Calculated properties

According to PBE, the (100) surface plane of monoclinic CuSn₄AuBi₄ (C2) (t_film = 6.6 Å) (remark: doubtful) has a density of states within about 0.2 eV of the Fermi level of 0.375 states/eV per atom.
According to PBE+D3(BJ), the (110) surface of H4NBr (P-43m) (11.2 Å film) has an electron affinity of 1.83 eV.
At the r²SCAN level, triclinic Mg₇CdZn₂S₆Se₄ (P1) shows a hole mass (harmonic mean over directions) of 0.816 m_e and an energy of mixing from Cd4ZnS3Se2 and Mg4ZnS3Se2 in the Imm2 structure of -2.048 meV/atom.
According to PBEsol, a neutral In-on-Sb antisite defect (In_{Sb}) in zinc blende InSb (F4̄3m) (32-atom supercell) (remark: doubtful: the moment doesn't fit the electron count, so bands are partly filled on this k-mesh) has a net spin moment of the cell of 0.915 μB and a largest spin moment on one atom of 0.096 μB.
According to PBE, the (100) surface plane of orthorhombic ZrO₂ (Pca2₁) (t_film = 5.3 Å) has a mean distance to the nearest neighbour of 2.017 Å, a distance between the film's outermost nuclei of 4.545 Å and a shortest distance between two atoms of 2.012 Å.
According to optB88-vdW, monoclinic Na₄Ni₂AlGaF₁₄ (C2/m) (remark: not the ground state; doubtful) has an electron effective mass of 4.09 electron masses.
According to r²SCAN, an Al dopant on a Ge site (Al_{Ge}) (site 3 of 9) in trigonal SnGe₃ (P3m1) (1 of 27 replaced) has a substitution energy of -0.06 eV.
According to PBE, monoclinic CdZnW₂O₈ (P2) (remark: doubtful) has a hole mass (harmonic mean over directions) of 1.080 m_e.
According to revPBE+D3(BJ), trigonal MgCd₃Zn₄Se₈ (P3m1) (remark: doubtful: it includes the strain energy of another functional's geometry) has a formation energy of -0.61 eV per atom.
According to PET-OMat-S (machine-learned potential), a neutral Mg-site vacancy (V_{Mg}) in rhombohedral MgY₂ (R32) (supercell of 24 atoms, under yttrium-rich conditions) has a formation energy of 1.46 eV.
At the PBE level, rhombohedral Na₂SbNbO₆ (R3̄) shows a density of 4.913 g/cm³, a mean distance to the nearest neighbour of 2.072 Å and a mean distance from Na to its 3 nearest neighbours of 2.397 Å.
According to PET-MAD-S 1.6 (machine-learned potential), rhombohedral La₂Hf₃CN₄ (R3̄m) has a shear modulus (Hill average) of 133.7 GPa, a Young's modulus (Hill average) of 324.0 GPa, an elastic constant C11 of 356.1 GPa, an elastic constant C12 of 80.27 GPa, an elastic constant C13 of 112.8 GPa and an elastic constant C33 of 364.3 GPa.
According to PET-OMat-S (machine-learned potential), cubic LiMgPdHg (F4̄3m) has a volume of 17.4 Å³ per atom.
At the PBEsol level, the (110) surface plane of chalcopyrite CdSnAs₂ (t_film = 4.3 Å) shows an ionization energy of 5.28 eV.
At the PBEsol level, a neutral O-site vacancy (V_{O}) (site 3 of 3) in orthorhombic ZrSn₃O₈ (Immm) (relative to the pure elements, supercell of 24 atoms) shows a formation energy of 4.27 eV.
According to PBE+D3, Cu2Zn (I4/mmm) has a density of states within about 0.4 eV of the Fermi level of 0.280 states/eV per atom.
At the WC level, B11 TiAg shows a density of states within about 0.2 eV of the Fermi level of 0.463 states/eV per atom and a mean Fermi velocity of 3.955 10⁵ m/s.
According to PET-OMat-S (machine-learned potential), orthorhombic FeCo₄ (Immm) (remark: without LO-TO splitting) has a highest zone-center phonon of 261 cm⁻¹.
At the HSEsol level, tetragonal Hf₂ZrTiO₈ (I4̄) shows a computed band gap of 5.01 eV.
At the PBEsol level, cubic Cd₄Se₃S (P4̄3m) shows a highest zone-centre vibration of the computed cell of 256.3 cm⁻¹ and an energy of mixing from CdSe and CdS in the F-43m structure of 4.231 meV/atom.
According to PET-OMat-S (machine-learned potential), orthorhombic ThP₂ (Pnma) has a bulk modulus of 98 GPa.
At the LDA level, cubic Mn₃ZnS₄ (Pm3̄m) shows a density of 5.154 g/cm³, a mean distance to the nearest neighbour of 2.435 Å, a lattice constant a of 4.870 Å, a mean distance from Mn to its 6 nearest neighbours of 2.435 Å and a mean distance from Zn to its 6 nearest neighbours of 2.435 Å.
According to HSEsol, a two-dimensional crystal of hexagonal BAs (P6₃/mmc) (3L) has an ionization energy of 5.31 eV.
At the PBEsol level, a slab model of the (010) surface of NiSi (about 8 Å thick, with platinum in place of the outermost nickel) shows a mean distance to the nearest neighbour of 2.319 Å, a height between the outermost atoms of 6.728 Å and a distance from a replaced site to the nearest atom of the rest of the film of 2.335 Å.
According to PBE, monoclinic Ga₃AlN₄ (Pm) has a mean distance from Ga to its 4 nearest neighbours of 1.969 Å.
At the MACE-MPA-0 (machine-learned potential) level, orthorhombic WMo (Cmmm) shows a formation energy of 0.00 eV per atom.
At the SevenNet-l3i5 (machine-learned potential) level, TiTaAl4 (Amm2) (remark: without LO-TO splitting) shows a highest zone-center phonon of 347 cm⁻¹.
According to PBEsol, a neutral Ge-site vacancy (V_{Ge}) in trigonal Si₃C₂Ge (P3m1) (24-atom supercell) has a density of states within about 0.4 eV of the Fermi level of 0.212 states/eV per atom.
According to revPBE, the (10-10) surface of WAl5 (P6322) (4.3 Å film) has a density of states within about 0.2 eV of the Fermi level of 0.688 states/eV per atom.
At the MACE-MPA-0 (machine-learned potential) level, triclinic Cs₂NaLiSiO₄ (P1) shows a shear modulus (Hill average) of 13.10 GPa, a Young's modulus (Hill average) of 35.15 GPa, a highest zone-centre vibration of the computed cell of 884.0 cm⁻¹, an energy of mixing from Cs2Li2SiO4 and Cs2Na2SiO4 in the P-1 structure of 17.80 meV/atom, a Poisson's ratio (Hill average) of 0.341 and a longitudinal speed of sound in a polycrystal of 3.714 km/s.
At the RPBE level, a neutral Al-on-Ga antisite defect (Al_{Ga}) in tetragonal GaAl₂As₃ (I4̄m2) (relative to the pure elements, supercell of 30 atoms) (remark: doubtful: it includes the strain energy of another functional's geometry) shows a formation energy of -0.30 eV.
At the PBE level, a Ga dopant on a Pb site (Ga_{Pb}) in rhombohedral PbSnSTe (R3m) (doped with 14.3% gallium) shows a lattice constant a of 4.357 Å, a lattice constant c of 21.45 Å, a mean distance from the doped site to its 6 nearest neighbours of 3.103 Å and a change in volume per atom of -1.613 %.